{"formula": "ZrSi2 on GaAs(110)", "xc": "r2SCAN", "interface energy [J/m²]": 0.68}